When cubic SnTiBa2O6 in Fm-3m, cubic (temperature: 600, bands: hse06, carriers: electrons, doping: 21) is calculated with perturbation theory (r²SCAN), the electronic permittivity, as AMSET was given it is 4.9. When Cu2IBr in P-4m2 (temperature: 300, carriers: holes, doping: 19) is calculated with r2SCAN, the electronic permittivity, as AMSET was given it is 5.4, the static permittivity, as AMSET was given it is 7.3, the polar phonon's effective energy is 18 meV and the longitudinal modulus, as AMSET was given it is 64 GPa. When rhombohedral ScRbTe2 in R-3m, rhombohedral is calculated with perturbation theory (r²SCAN), the electronic permittivity, as AMSET was given it is 7.0. We ran perturbation theory (r²SCAN) on monoclinic PtPdSBr2 in Cm, monoclinic (temperature: 300, bands: hse06, carriers: electrons, doping: 19) and found that its electronic permittivity, as AMSET was given it is 8.1.